When an isolated system of one neutral palladium atom and one neutral lead atom (Pb → Pd (at rest), vs. E_lab, classical scattering on the repulsive part of V(r), lowest state found) is calculated with scalar-relativistic r²SCAN (remark: not checked against measurements), the nuclear contribution to the stopping cross section at 295 eV is 758 eV Å², the nuclear contribution to the stopping cross section at 884 eV is 1500 eV Å², the nuclear contribution to the stopping cross section at 2947 eV is 2880 eV Å² and the nuclear contribution to the stopping cross section at 8841 eV is 4850 eV Å².
When an isolated system of one neutral oxygen atom and one neutral lead atom (O → Pb (at rest), vs. E_lab, classical scattering on the repulsive part of V(r), lowest state found) is calculated with scalar-relativistic r²SCAN (remark: not checked against measurements), the nuclear contribution to the stopping cross section at 108 eV is 48.0 eV Å², the nuclear contribution to the stopping cross section at 323 eV is 86.8 eV Å², the nuclear contribution to the stopping cross section at 1077 eV is 148 eV Å² and the nuclear contribution to the stopping cross section at 3232 eV is 213 eV Å².
We ran scalar-relativistic r²SCAN on an isolated pair of neutral Sc and Xe atoms (lowest electronic state found, classical scattering by the repulsive part of the potential, Sc striking Xe at rest, by laboratory energy) (remark: not checked against measurements) and found that its nuclear contribution to the stopping cross section at 134 eV is 261 eV Å², its nuclear contribution to the stopping cross section at 403 eV is 460 eV Å², its nuclear contribution to the stopping cross section at 1342 eV is 760 eV Å² and its nuclear contribution to the stopping cross section at 4027 eV is 1150 eV Å².
When an isolated pair of neutral Ni and Cs atoms (lowest electronic state found, classical scattering by the repulsive part of the potential, Ni striking Cs at rest, by laboratory energy) is calculated with scalar-relativistic r²SCAN (remark: not checked against measurements), the nuclear contribution to the stopping cross section at 144 eV is 260 eV Å², the nuclear contribution to the stopping cross section at 432 eV is 508 eV Å², the nuclear contribution to the stopping cross section at 1442 eV is 959 eV Å² and the nuclear contribution to the stopping cross section at 4325 eV is 1520 eV Å².
We ran scalar-relativistic r²SCAN on an isolated pair of neutral Ar and Sc atoms (lowest electronic state found, classical scattering by the repulsive part of the potential, Sc striking Ar at rest, by laboratory energy) (remark: not checked against measurements) and found that its nuclear contribution to the stopping cross section at 213 eV is 379 eV Å², its nuclear contribution to the stopping cross section at 638 eV is 636 eV Å², its nuclear contribution to the stopping cross section at 2125 eV is 993 eV Å² and its nuclear contribution to the stopping cross section at 6376 eV is 1310 eV Å².
We ran scalar-relativistic r²SCAN on an isolated system of one neutral neon atom and one neutral antimony atom (Ne → Sb (at rest), vs. E_lab, classical scattering on the repulsive part of V(r), lowest state found) (remark: not checked against measurements) and found that its nuclear contribution to the stopping cross section at 117 eV is 98.3 eV Å², its nuclear contribution to the stopping cross section at 350 eV is 178 eV Å², its nuclear contribution to the stopping cross section at 1166 eV is 289 eV Å² and its nuclear contribution to the stopping cross section at 3497 eV is 407 eV Å².
When an isolated system of one neutral silver atom and one neutral rhenium atom (Ag → Re (at rest), vs. E_lab, classical scattering on the repulsive part of V(r), lowest state found) is calculated with scalar-relativistic r²SCAN (remark: not checked against measurements), the nuclear contribution to the stopping cross section at 158 eV is 380 eV Å², the nuclear contribution to the stopping cross section at 474 eV is 748 eV Å², the nuclear contribution to the stopping cross section at 1579 eV is 1470 eV Å² and the nuclear contribution to the stopping cross section at 4738 eV is 2510 eV Å².
We ran scalar-relativistic r²SCAN on an isolated system of one neutral rubidium atom and one neutral lead atom (Pb → Rb (at rest), vs. E_lab, classical scattering on the repulsive part of V(r), lowest state found) (remark: not checked against measurements) and found that its nuclear contribution to the stopping cross section at 342 eV is 815 eV Å², its nuclear contribution to the stopping cross section at 1027 eV is 1520 eV Å², its nuclear contribution to the stopping cross section at 3424 eV is 2860 eV Å² and its nuclear contribution to the stopping cross section at 10273 eV is 4680 eV Å².
When an isolated system of one neutral silicon atom and one neutral zirconium atom (Zr → Si (at rest), vs. E_lab, classical scattering on the repulsive part of V(r), lowest state found) is calculated with scalar-relativistic r²SCAN (remark: not checked against measurements), the nuclear contribution to the stopping cross section at 425 eV is 590 eV Å², the nuclear contribution to the stopping cross section at 1274 eV is 1040 eV Å², the nuclear contribution to the stopping cross section at 4248 eV is 1650 eV Å² and the nuclear contribution to the stopping cross section at 12744 eV is 2350 eV Å².
When an isolated pair of neutral C and Ta atoms (lowest electronic state found, classical scattering by the repulsive part of the potential, C striking Ta at rest, by laboratory energy) is calculated with scalar-relativistic r²SCAN (remark: not checked against measurements), the nuclear contribution to the stopping cross section at 107 eV is 31.9 eV Å², the nuclear contribution to the stopping cross section at 320 eV is 58.3 eV Å², the nuclear contribution to the stopping cross section at 1066 eV is 97.1 eV Å² and the nuclear contribution to the stopping cross section at 3199 eV is 136 eV Å².
When an isolated system of one neutral beryllium atom and one neutral iodine atom (I → Be (at rest), vs. E_lab, classical scattering on the repulsive part of V(r), lowest state found) is calculated with scalar-relativistic r²SCAN (remark: not checked against measurements; the basis may hold a barely bound electron too tightly), the nuclear contribution to the stopping cross section at 45244 eV is 1430 eV Å².
When an isolated system of one neutral vanadium atom and one neutral rhodium atom (V → Rh (at rest), vs. E_lab, classical scattering on the repulsive part of V(r), lowest state found) is calculated with scalar-relativistic r²SCAN (remark: not checked against measurements), the nuclear contribution to the stopping cross section at 150 eV is 241 eV Å², the nuclear contribution to the stopping cross section at 449 eV is 470 eV Å², the nuclear contribution to the stopping cross section at 1495 eV is 897 eV Å² and the nuclear contribution to the stopping cross section at 4485 eV is 1400 eV Å².